DFT results

wurtzite-derived zinc antimony nitride was studied in HSE06+D3, where its magnetic moment equals 0.0 μB per atom. Within r2SCAN+rVV10, RbCo4Sb12 (Im-3) is found to have a formation energy of -0.2 eV per atom.